Computed values

| crystal | symmetry | system | method | work function [eV] | measured |
|---|---|---|---|---|---|
| (100)-oriented tetragonal HfSiS surface | P4/nmm | film thickness 8.8 Å | RPBE | 4.45 | - |
| elemental tantalum | - | (001) surface slab, approximately 13 Å thick, with Fe on the outermost Ta sites | DFT-PBEsol | 4.32 | - |
| (101̄0)-oriented α-zirconium surface | - | film thickness 8.3 Å | DFT-PBE | 4.53 | Zr (P63/mmc): work function = 4.1 eV (thermionic emission) |
| (001)-oriented monoclinic CoNiGeSi surface | P2₁/m | film thickness 17.6 Å | DFT-PBEsol | 4.49 | - |
| (112̄0)-oriented rhombohedral VGe₂Sb surface | R3m | film thickness 5.4 Å | DFT-PBE | 4.21 | - |
| (100)-oriented monoclinic CoAsP surface | P2₁ | film thickness 15.6 Å | DFT-PBE | 4.97 | - |
| In | Fm-3m | (110) surface, 10.1 Å film | BLYP | 3.25 | In (tetragonal, In type, I4/mmm): work function = 4.08 eV |
| (0001)-oriented hexagonal LiHg₃ surface | P6₃/mmc | film thickness 4.7 Å | optB86b-vdW | 4.08 | - |
| NaTl | - | (110) film, about 8 Å thick | DFT-r2SCAN | 3.13 | - |
| (100)-oriented monoclinic MgCu₂SnSe₄ surface | C2/m | film thickness 6.3 Å | DFT-PBE | 5.45 | - |
| (100)-oriented orthorhombic TiNiGe₂ surface | Pmn2₁ | film thickness 7.7 Å | DFT-PBEsol | 4.36 | - |
| monoclinic HfTaSe₄ | C2/m | nanosheet, number of layers: 1 | r2SCAN+SOC | 4.83 | - |